Computed values

DFT (r2SCAN) predicts that Ta<sub>5</sub>Mo<sub>2</sub> (space group No. 12) has an intraband plasma frequency of 6.16 eV, a r.m.s. Fermi speed of 5.42 ×10⁵ m/s, an interconnect figure of merit ρλ of 7.42 ×10⁻¹⁶ Ω m², a lowest plasma frequency ω<sub>p</sub> of 5.13 eV, a ħω_p (max) of 7.29 eV and a product of resistivity and electron mean free path along the most favourable axis of 5.15 ×10⁻¹⁶ Ω m². DFT (r2SCAN) gives YSc2InC (space group P4/mmm) an absorption cross section per particle volume (C<sub>abs</sub>/V) for a small sphere immersed in water, 400 to 700 nm of 12 μm²/μm³ and an absorption cross section per particle volume (C<sub>abs</sub>/V) for a small sphere immersed in water, 700 to 1350 nm of 4.2 μm²/μm³. DFT (r2SCAN) gives RaCaOsO6 (space group P312) a cell volume per atom of 17.2 Å³ per atom. r²SCAN+rVV10 gives Tl<sub>2</sub>SiSeS<sub>2</sub> (space group No. 2) a B<sub>0</sub> of 22 GPa.